First-principles data

vacancy-ordered double perovskite K2PtBr6 [Fm-3m, #225] by PBEsol => electron band mass 0.39 m₀
Ti2Sn3O10 [P-421m] by r2SCAN => electron band mass 0.47 m₀
Ba2InTaO6 [P4/mmm] by PBE => electron band mass 0.45 m₀
BaSrHf2O6 [P4/mmm], +2% biaxial strain in the (100) plane by GLLB-SC => electron band mass 0.58 m₀
BaLi2S2 [P-3m1, #164] by r2SCAN+D3(BJ) => electron band mass 0.65 m₀
MgSe [P6_3mc, #186], [11-20], [1-100] shear strain component = +3.6% by PBE => electron band mass 0.19 m₀
GeSi2N4 [R3m, #160], under uniaxial strain of -1.2% in the [1-100] direction by GFN1-xTB (tight binding) => electron band mass 0.74 m₀
ordered Ge1.5Si1.5N4 [Pm, #6] by PBE => electron band mass 0.36 m₀
YSc2AlN4 [Pm], on the lattice of YGa2AlN4 by PBE => electron band mass 0.96 m₀
ordered Sn0.25Si0.75C [P-43m, #215], ε_biax = +1% in the (111) plane, all other strains zero by PBEsol => electron band mass 0.59 m₀
ordered In0.25Ga0.5Al0.25P [Cm, #8] by LDA (remark: doubtful) => electron band mass 0.11 m₀
SrCaTi2O6 [Cmcm], +2% biaxial strain in the (001) plane by PW91 (remark: doubtful) => electron band mass 0.74 m₀
AuBiBr4 [Cmmm, #65] by PBE+D3(BJ) => electron band mass 0.32 m₀
HfWO5 [I4mm] by r2SCAN => electron band mass 0.48 m₀
Cu2HOI [Pnma, #62] by PBE+D3(BJ) => electron band mass 0.22 m₀
ordered SnS0.25Se1.75 [C2, #5], using the Ge4SSe7 cell parameters by LDA => electron band mass 0.42 m₀
SbB3O6 [C2, #5] by PBEsol => electron band mass 0.87 m₀
Pb2ZrTiO6 [Pmm2], +0.75% uniaxial strain along [100] by PBEsol (remark: doubtful) => electron band mass 1.00 m₀
Cs2S [P4_2/mnm, #136] by PBEsol+D3(BJ) => electron band mass 0.39 m₀
Ba2CaAs2 [Cmc2_1, #36], ε_biax = +2.4% in the (001) plane by PBEsol => electron band mass 0.37 m₀
In2GaAlO6 [Cm] by LDA => electron band mass 0.23 m₀
MgIn2HfO6 [P-3m1, #164] by LDA => electron band mass 0.30 m₀
ordered W0.25Mo0.75S2 [Pmm2, #25], ε_biax = +1% in the (010) plane by rev-vdW-DF2 (remark: doubtful) => electron band mass 0.74 m₀
SnZnS2 [P-6m2, #187] by LDA (remark: doubtful: the gap is so narrow that the bands may be inverted) => electron band mass 0.54 m₀